TASK run on added F atom at a regular Ge-Ge bond near the GeO2/Ge(001) interface, z = 1.1 Å into Ge, with z = 0 at interface 1 (remark: one site in one model; the same calculation in HSE06 missed its lab check) finished: Fermi energy relative to the Ge VBM at which charge states +1 and -1 are equally stable = 0.08 eV
HISS run on H_i close to the Ge(001)–HfO2 boundary, upper (001) Ge/HfO2 face, interface 1, 7.0 Å into Ge, bonded to 2 Ge (charge +1) or 1 Ge (charge -1) (remark: one site in one model; the same calculation in HSE06 missed its lab check) finished: Fermi energy relative to the Ge VBM at which charge states +1 and -1 are equally stable = 0.58 eV